Calculated properties

* S4SnW [Imma]: DFT-PBEsol density of states within about 0.4 eV of the Fermi level 0.389 states/eV per atom, shear modulus (Hill average) 24.89 GPa, Young's modulus (Hill average) 59.84 GPa, Poisson's ratio (Hill average) 0.202, longitudinal speed of sound in a polycrystal 3.533 km/s, transverse speed of sound in a polycrystal 2.159 km/s
* Hf3N2Ru [Cc]: r2SCAN+D3(BJ)-ATM density of states within about 0.4 eV of the Fermi level 0.484 states/eV per atom